Calculated properties

According to ωB97M-V//ωB97X-D3(BJ), the gas-phase protonolysis of (EtCp)Rh(CO)2 by N2H4, giving Rh(NH2NH)(CO)2 and EtCpH (EtCpH: 1-ethylcyclopentadiene) has an Eckart transmission coefficient for the highest-energy transition state at 100 °C of 1.1, an Eckart transmission coefficient for the highest-energy transition state at 200 °C of 1.1, an Eckart transmission coefficient for the highest-energy transition state at 300 °C of 1.1 and an Eckart transmission coefficient for the highest-energy transition state at 400 °C of 1.
At the ωB97M-V//ωB97X-D3(BJ) (ωB97X-V for some structures) level, the gas-phase proton-transfer reaction WH2(O)Cl2 + H2 → WH3(O)Cl + HCl shows an Eckart transmission coefficient for the highest-energy transition state at 100 °C of 1.3, an Eckart transmission coefficient for the highest-energy transition state at 200 °C of 1.2, an Eckart transmission coefficient for the highest-energy transition state at 300 °C of 1.1 and an Eckart transmission coefficient for the highest-energy transition state at 400 °C of 1.1.
According to ωB97M-V//ωB97X-D3(BJ), the gas-phase abstraction SiH(N(CH3)2)3 + CH3 → SiH(N(CH2)(CH3))(N(CH3)2)2 + CH4 has an Eckart transmission coefficient for the highest-energy transition state at 100 °C of 5, an Eckart transmission coefficient for the highest-energy transition state at 200 °C of 2.6, an Eckart transmission coefficient for the highest-energy transition state at 300 °C of 1.9 and an Eckart transmission coefficient for the highest-energy transition state at 400 °C of 1.6.
At the ωB97M-V//ωB97X-D3(BJ) level, the gas-phase reaction between SiH2I2 and SiHCl yielding the insertion product SiH2ISiHClI shows an Eckart transmission coefficient for the highest-energy transition state at 100 °C of 1, an Eckart transmission coefficient for the highest-energy transition state at 200 °C of 1, an Eckart transmission coefficient for the highest-energy transition state at 300 °C of 1 and an Eckart transmission coefficient for the highest-energy transition state at 400 °C of 1.
At the ωB97M-V//ωB97X-D3(BJ) level, the gas-phase protolysis Nb((CH3)3CN)(N(CH3)2)3 + H2O2 → Nb((CH3)3CN)(N(CH3)2)2(OOH) + HN(CH3)2 shows an Eckart transmission coefficient for the highest-energy transition state at 100 °C of 1, an Eckart transmission coefficient for the highest-energy transition state at 200 °C of 1, an Eckart transmission coefficient for the highest-energy transition state at 300 °C of 1 and an Eckart transmission coefficient for the highest-energy transition state at 400 °C of 1.
At the ωB97M-V//ωB97X-D3(BJ) level, the gas-phase proton-transfer reaction GaH(C2H5)2 + H2 → GaH2(C2H5) + C2H6 shows an Eckart transmission coefficient for the highest-energy transition state at 100 °C of 6.5, an Eckart transmission coefficient for the highest-energy transition state at 200 °C of 2.7, an Eckart transmission coefficient for the highest-energy transition state at 300 °C of 1.9 and an Eckart transmission coefficient for the highest-energy transition state at 400 °C of 1.6.
According to ωB97M-V//ωB97X-D3(BJ), Rh(hfac)(CO)2 + Al(CH3)2Cl → RhCl(CO)2 + Al(hfac)(CH3)2 (gas phase) (hfac: hexafluoroacetylacetonate) has an Eckart transmission coefficient for the highest-energy transition state at 100 °C of 1, an Eckart transmission coefficient for the highest-energy transition state at 200 °C of 1, an Eckart transmission coefficient for the highest-energy transition state at 300 °C of 1 and an Eckart transmission coefficient for the highest-energy transition state at 400 °C of 1.
According to ωB97M-V//ωB97X-D3(BJ), the gas-phase reaction Mo(MeCp)(CO)(NO) + Si(NH2)(OSiH3)3 → MoH(NHSi(OSiH3)3)(MeCp)(CO)(NO) (second reactant: a molecular model of an amino group on oxide; surface modeled: silicon oxynitride) has an Eckart transmission coefficient for the highest-energy transition state at 100 °C of 1, an Eckart transmission coefficient for the highest-energy transition state at 200 °C of 1, an Eckart transmission coefficient for the highest-energy transition state at 300 °C of 1 and an Eckart transmission coefficient for the highest-energy transition state at 400 °C of 1.
At the ωB97M-V//ωB97X-D3(BJ) level, the abstraction reaction Al(CH3)3 + O → Al(CH2)(CH3)2 + OH in the gas phase shows an Eckart transmission coefficient for the highest-energy transition state at 100 °C of 1, an Eckart transmission coefficient for the highest-energy transition state at 200 °C of 1, an Eckart transmission coefficient for the highest-energy transition state at 300 °C of 1 and an Eckart transmission coefficient for the highest-energy transition state at 400 °C of 1.
At the ωB97M-V//ωB97X-D3(BJ) level, Al(CH3)2Cl + HN(CH3)2 → Al(N(CH3)2)(CH3)Cl + CH4 (protonolysis, gas phase) shows an Eckart transmission coefficient for the highest-energy transition state at 100 °C of 2.8, an Eckart transmission coefficient for the highest-energy transition state at 200 °C of 1.9, an Eckart transmission coefficient for the highest-energy transition state at 300 °C of 1.6 and an Eckart transmission coefficient for the highest-energy transition state at 400 °C of 1.4.
According to ωB97M-V//ωB97X-D3(BJ), CH4 oxidative addition at Ir(Me-amd)(CO) forming IrH(Me-amd)(CH3)(CO) in the gas phase (Me-amd: N,N'-dimethylacetamidinate) has an Eckart transmission coefficient for the highest-energy transition state at 100 °C of 1, an Eckart transmission coefficient for the highest-energy transition state at 200 °C of 1, an Eckart transmission coefficient for the highest-energy transition state at 300 °C of 1 and an Eckart transmission coefficient for the highest-energy transition state at 400 °C of 1.
At the ωB97M-V//ωB97X-D3(BJ) level, the homogeneous gas reaction in which CoCl2 oxidatively adds SiH2Cl2 to afford Co(SiH2Cl)Cl3 shows a Eckart tunneling factor at the highest transition state (100 °C, sextet path) of 1, a Eckart tunneling factor at the highest transition state (200 °C, sextet path) of 1, a Eckart tunneling factor at the highest transition state (300 °C, sextet path) of 1 and a Eckart tunneling factor at the highest transition state (400 °C, sextet path) of 1.